Simulation summary

We ran RPBE//rev-vdW-DF2 on NH₃* + Cl* -> NH₂* + HCl* on Al/Cu-terminated η2 CuAl (001) (lattice parameters b < c < a) (remark: not checked against measurements) and found that its reaction energy (each species adsorbed separately) is 1.42 eV.
When the reaction Ti(CH3)Cp2* → TiCp2* + CH3* on Si/Ti-terminated C54-TiSi2(131) (axes a < b < c) is calculated with RPBE//rev-vdW-DF2 (remark: this method puts whole depositions too far uphill; an adsorbate's ring lies on the surface, and has nearly left its metal), the reaction energy (each species adsorbed separately) is -0.65 eV.
We ran RPBE//rev-vdW-DF2 on the reaction cyclo[C(CH)CCCHCH(O)]* + O* → cyclo[C(CH)CCCCH(O)]* + OH* on Ir(100) (remark: not checked against measurements) and found that its reaction energy (each species adsorbed separately) is 0.41 eV.
When the reaction of adsorbed cyclo[CH₂CHCHCH₂CHCHCHCH] with adsorbed O to adsorbed cyclo[CH₂CHCHCHCHCHCHCH] and OH on Rh(100) is calculated with optB88-vdW//rev-vdW-DF2 (remark: not checked against measurements), the reaction energy (each species adsorbed separately) is -0.52 eV.
We ran RPBE//rev-vdW-DF2 on Ta(CH₃O)(NH₂)(ads) → Ta(CH₃O)(ads) + NH₂(ads) on ε-TaN(101̄1) (N termination) (remark: this method puts whole depositions too far uphill) and found that its reaction energy (each species adsorbed separately) is -0.13 eV.
We ran HSE06-D3(BJ)//r2SCAN+rVV10 on the reaction N-H* + N-Ga(NH2)2* → (N)2Ga(NH2)* + NH3 (condensation; following N-H* + GaMe3 → N-GaMe2* + CH4 and then N-GaMe2* + NH3 → N-GaMe(NH2)* + CH4 and then N-GaMe(NH2)* + NH3 → N-Ga(NH2)2* + CH4; the grafted Ga is bonded to one N and one NH2 of the surface) on AlN(101̄0) surface with every top-layer Al capped by one NH₂ and every top-layer N capped by one H (surface supercell of 0.93 nm²) (remark: not checked against measurements) and found that its reaction energy (to the separated products) is 1.96 eV, its reaction energy (to the separated products, at the best site found) is 1.57 eV, its reaction energy (to the adsorbed products, before desorption) is 0.44 eV and its desorption energy of the gaseous product is 1.52 eV.
When the reaction O-AlMe(OiPr)* + OH → O-Al(OiPr)(CH2)* + H2O (hydrogen abstraction by a radical; following O-H* + AlMe2(OiPr) → O-AlMe(OiPr)* + CH4; the grafted Al is bonded to one O and one OH of the surface) on α-cristobalite SiO₂(101) at a hydroxyl coverage of 4.9 nm⁻² (one OH per silanol Si) (simulation cell of area 1.63 nm²) is calculated with RPBE//r2SCAN+rVV10 (remark: not checked against measurements), the reaction energy (from the separated reactants to the separated products) is -0.82 eV, the reaction energy (from the separated reactants to the adsorbed products, before desorption) is -1.30 eV and the desorption energy of the gaseous product is 0.47 eV.
When the reaction B-N + CH3OH → B-OCH3 + H-N of one molecule with one B-N bond in a-SiBCN (8 at.% H, Si₂₈B₂₄N₅₄C₈H₁₀ supercell) (for cleavage of one 1.46 Å bond selected for a low saddle-point energy, between the attacked B (bonded to 2 N, 1 C) and the leaving N (bonded to 1 B, 2 Si, at 109° and 114° to the bond)) is calculated with r2SCAN+rVV10 (remark: this method missed its lab check on reaction energies; the glass is a bond-switching model; this glass's gap and easiest reactions may be those of defects; the attacked bond doesn't fully break), the reaction energy (from the free gas and the empty glass, negative if favourable) is -0.88 eV.
When the reaction Si-O + H2 → Si-H + H-O of one molecule with one Si-O bond in amorphous-phase La₂Si₂O₇ (at a representative 1.63 Å Si–O bond, with the attacked Si coordinated by 4 O, and the leaving O by 1 Si and 2 La at 103° and 134° to that bond) is calculated with rev-vdW-DF2 on r2SCAN+rVV10 geometries (remark: the same calculation in r2SCAN+rVV10 missed its lab check on reaction energies; a learned potential made the glass; other bonds change too; the search is unsure in glasses with a metal), the reaction energy (from the free gas and the empty glass, negative if favourable) is 2.10 eV.
We ran RPBE//rev-vdW-DF2 on the reaction Al(EtCp)Cl2* → Al(EtCp)Cl* + Cl* on Al/Ru-terminated RuAl(110) (remark: this method puts whole depositions too far uphill; an adsorbate's ring lies on the surface, and has nearly left its metal) and found that its reaction energy (each species adsorbed separately) is 0.12 eV.
We ran RPBE//r2SCAN+rVV10 on the ligand transfer F* + Al(CH3)3 → CH3* + AlF(CH3)2, which hands CH3 to a top Al atom (originally bonded to 2 O and 2 F; already with 1 CH3 in place of as many F) on (0001) surface of fluorinated α-Al₂O₃, 10.2 F atoms/nm² (cell area 1.37 nm²) (remark: not checked against measurements; the ligand ends on another atom; the starting surface has a lower form) and found that its reaction energy (from the separated reactants to the separated products) is -0.34 eV.
When the surface reaction SiH₂CH₃(a) → CH₃(a) + SiH₂(a) on ZrSi₂(021) terminated by Si (cell with c < a < b) is calculated with r2SCAN+rVV10//rev-vdW-DF2 (remark: not checked against measurements), the reaction energy (each species adsorbed separately) is -0.32 eV.
We ran rev-vdW-DF2 on HCOOH(ads) → COOH(ads) + H(ads) on Ru(0001) at a CH₃ precoverage of 5.9 nm⁻² (A = 1.02 nm²) (remark: not checked against measurements) and found that its reaction energy (each species adsorbed separately) is -0.82 eV.
When the decomposition of surface-bound CH₃CH₂I to surface-bound C₂H₅ and I on Mo(110) with 8.9 coadsorbed Cl atoms per nm² (A = 1.12 nm²) is calculated with optB88-vdW//rev-vdW-DF2 (remark: not checked against measurements; the layer rearranges into a higher form than its reference, and a lower one may exist), the reaction energy (each species adsorbed separately) is 0.70 eV.
We ran RPBE//rev-vdW-DF2 on the reaction cyclo[CCHCHCHCH]* → cyclo[CCCHCHCH]* + H* on Mo/N-terminated β-Mo2N(001) (remark: not checked against measurements) and found that its reaction energy (each species adsorbed separately) is -0.04 eV.
We ran rev-vdW-DF2 on the reaction Cu(Me-amd)* → Cu(CH3NC(CH2)NCH3)* + H* on Al/Cu-terminated θ-CuAl2(101) (Me-amd: N,N'-dimethylacetamidinate) (remark: this method puts whole depositions too far uphill) and found that its reaction energy (each species adsorbed separately) is 0.66 eV.
We ran RPBE//rev-vdW-DF2 on SiI₃OC(CH₃)(CHC(CH₃)(O))* → acac* + SiI₃* on Co/Si-terminated CoSi₂(110) (acac: acetylacetonate) (remark: not checked against measurements; a lower, chelated state may have been missed) and found that its reaction energy (each species adsorbed separately) is -1.22 eV.
We ran rev-vdW-DF2 on the reaction SiH₄* + I* → SiH₃* + HI* on Si-terminated Mo₃Si(110) precovered with 5.9 I per nm² (A = 1.35 nm²) (remark: not checked against measurements; an adsorbed state may be short-lived) and found that its reaction energy (each species adsorbed separately) is 0.39 eV.
We ran RPBE//r2SCAN+rVV10 on the reaction SiH3* → SiH2* + H* (further dissociation; following SiH4 → SiH3* + H*; the grafted Si is bonded to three Ta of the surface) on Ta(110) surface, no adsorbates or surface termination groups (surface supercell of 1.23 nm²) (remark: not checked against measurements) and found that its reaction energy is -0.49 eV and its reaction energy (to the product, at the best site found) is -0.87 eV.
When the reaction Zr-O + NH3 → Zr-NH2 + H-O of one molecule with one Zr-O bond in amorphous-phase ZrSiO₄ (one scissile bond of 1.98 Å selected for a low-lying transition state, with 6 O around the target Zr and 2 Zr around the leaving O, whose other bond is at 103° to it) is calculated with PBE0-D3(BJ) on r2SCAN+rVV10 geometries (remark: the same calculation in r2SCAN+rVV10 missed its lab check on reaction energies; a learned potential made the glass; other bonds change too; the search is unsure in glasses with a metal; the attacked bond doesn't fully break), the reaction energy (from the free gas and the empty glass, negative if favourable) is -0.48 eV.
We ran r2SCAN+rVV10//rev-vdW-DF2 on the reaction AlH2(N(CH3)2)* → AlH(N(CH3)2)* + H* on Al-terminated Ni2Al3(10-11) (remark: this method puts whole depositions too far uphill) and found that its reaction energy (each species adsorbed separately) is 0.04 eV.
When the bond scission step CCHCHCHC* → CCHCHCC* + H* on the Al/Ir-terminated (110) facet of IrAl decorated with Al adatoms at 15.6 nm⁻² (A = 1.02 nm²) is calculated with RPBE//rev-vdW-DF2 (remark: not checked against measurements; the surface itself rearranges), the reaction energy (each species adsorbed separately) is 1.00 eV.
When Ni(PF₃)₂* → Ni(PF₃)* + PF₃* on Al-terminated NiAl(100) is calculated with r2SCAN+rVV10//rev-vdW-DF2 (remark: this method puts whole depositions too far uphill), the reaction energy (each species adsorbed separately) is -0.96 eV.
When the ligand transfer F* + NbCl5 → Cl* + NbFCl4, which hands Cl to a top Ga atom (originally bonded to 5 F) on GaF₃(011̄2) at its fivefold site (cell area 2.01 nm²) is calculated with RPBE//r2SCAN+rVV10 (remark: not checked against measurements; the ligand ends on another atom), the reaction energy (from the separated reactants to the separated products) is -0.38 eV.